According to DFT (r2SCAN), Nb8V [I4/mmm] (-2.4% uniaxial strain along [001]) has an electronic DOS in a window of about ±0.2 eV centered on the Fermi energy of 1.405 states/eV per atom, a strain energy per atom of 4.698 meV atom⁻¹ and an applied uniaxial stress (σ > 0 for tension) of -3.524 GPa.

According to rVV10, TiMoReS6 [No. 156] has an electronic DOS in a window of about ±0.2 eV centered on the Fermi energy of 0.496 states/eV per atom, a spin polarisation near the Fermi level of 18.04 % and a largest atomic spin magnetic moment of 0.138 Bohr magnetons.

According to BEEF-vdW, Mg3Y3Au2Cu [No. 189] (+1.2% biaxial strain in the (11-20) plane) has an electronic DOS in a window of about ±0.2 eV centered on the Fermi energy of 0.783 states/eV per atom.

According to DFT (PBEsol), Lu4FeMg3 [No. 123] has an electronic DOS in a window of about ±0.2 eV centered on the Fermi energy of 0.750 states/eV per atom, an arithmetic mean of the Voigt and Reuss shear moduli of 30.99 GPa, a modulus of elasticity (Hill average) of 78.21 GPa, a c11 of 114.7 GPa, a c12 of 18.99 GPa and a c13 of 40.86 GPa.